Computed values

DFT-r2SCAN predicts that a (11-2)-oriented LiVTe2 surface in C2/m has a surface energy of 0.32 J/m².
r2SCAN+U gives a (310)-oriented Mn5SiO12 surface in Cmmm a surface energy of 1.47 J/m².